compound & system & theory & remark & O 1s binding energy shift in the initial-state approximation, relative to the O mean in the pristine film [eV] & ΔEB(O 1s, initial state) with respect to the same site in the defect-free cell [eV] \\
\hline
amorphous InGaZnO4 (a-InGaZnO4) & O atom (bonded to 3 Ga; 2.64 Å from the defect) at an O vacancy (charge +2; the missing O was bonded to 1 In, 2 Ga and 1 Zn; nearest metals Ga at 2.3 Å, In at 2.4 Å, Ga at 2.5 Å, Ga at 2.8 Å and Zn at 2.9 Å) & r²SCAN & not checked against measurements; a learned potential made the glass; without the cell's charged background, about 0.2 eV higher per unit of positive charge; with the core hole its sign may differ & 0.46 & 0.53 \\